First-principles data

When the surface reaction cyclo[C(CH2CH3)(SiH2)CHCHCHCH](ads) → cyclo[C(CH2CH3)(SiH)CHCHCHCH](ads) + H(ads) on IrSi(011) (Si termination, b < a < c setting) is calculated with RPBE//rev-vdW-DF2 (remark: not checked against measurements), the energy change of the surface reaction, each species adsorbed on its own is -0.06 eV.
We ran rev-vdW-DF2//r2SCAN+rVV10 on iodoethane adsorbed on amorphous Si3N4 with 4.3 NH2 and 4.3 NH per nm² (1.16 nm² cell) (remark: not checked against measurements; one patch of a glass that a learned potential made; the slab has a lower form) and found that its molecular E_ads, negative for exothermic adsorption is -0.52 eV.
We ran HSE06-D3(BJ)//r2SCAN+rVV10 on the etch step (*O)3Si(OH) + HF(g) + H2O(g) → (*O)2SiF(OH) + *OH + H2O(g) (HF breaking the Si-O back bond, with H2O as the proton's relay) on OH-covered SiO2 (101) surface (α-cristobalite model) with 4.9 (Si-O)3Si-OH groups per nm² (simulation cell with a 1.63 nm² cross-section parallel to the surface) (remark: r2SCAN+rVV10 missed its lab check on barriers) and found that its activation energy from the adsorbed state is 1.23 eV, its E_TS − E_separated reactants is -0.06 eV and its reverse activation energy from the adsorbed products is 0.37 eV.
When SiBrI3 on Si-terminated C54-TiSi2(111) is calculated with optB88-vdW//rev-vdW-DF2 (remark: the same calculation in rev-vdW-DF2 missed its lab check), the E_ad (negative = bound) is -0.84 eV and the formation energy with HBr(g), SiH4(g), HI(g) and H2(g) as reference species is -3.66 eV.
When H2/Ru(10-11) is calculated with r2SCAN+rVV10//rev-vdW-DF2 (remark: the same calculation in rev-vdW-DF2 missed its lab check on binding energies; some starts fell apart, so it may be short-lived), the harmonic-oscillator adsorption free energy at 10 Pa, 200 °C is 0.25 eV, the harmonic-oscillator adsorption free energy at 10 Pa, 300 °C is 0.44 eV and the harmonic-oscillator adsorption free energy at 10 Pa, 400 °C is 0.63 eV.
We ran r2SCAN+rVV10 on Al0.75Sc0.25N with 16.7% cation-site Ga doping in the layered-hexagonal (h-BN-type) phase, layers held planar (on a wurtzite-phase (0001) template at -3% epitaxial strain, single quasirandom Al28Sc12Ga8N48 supercell) (remark: not checked against measurements) and found that its cell length a is 3.131 Å and its cell length c is 4.858 Å.
When H atom elimination from IrHCl upon gas-phase electron capture to leave the IrCl⁻ anion is calculated with r2SCAN-D4//ωB97X-D3(BJ) (remark: not checked against measurements; a ground state's spin is unsure), the thermochemical threshold at 0 K is 0.95 eV.
We ran rev-vdW-DF2 on As substituting for one Ir atom at a depth of 2.3 Å in Al/Ir-terminated IrAl(110) and found that its As height above the topmost atoms of the clean surface is -1.77 Å, its As offset from the lattice site is 0.58 Å, its nearest As–Ir separation is 2.57 Å, its nearest As–Al separation is 2.68 Å, its Bader charge on As is -0.43 e and its maximum relaxation distance of any host atom is 0.47 Å.